Calculated properties

surface reaction CH$_{3}$OH_ads → CH$_{3}$O_ads + H_ads on Mo(110) with 7.1 × 10¹⁴ cm⁻² of preadsorbed F, slab cell with a surface area of 1.12 nm²
functional: rev-vdW-DF2
remark: this method missed its lab check on clean surfaces' barriers; the barrier may be too high, as the path starts above the reactants' lowest state; the layer rearranges into a higher form than its reference, and a lower one may exist; any barrier to entering the layer is left out
transition-state energy referenced to the vapor-phase reactant: -0.34 eV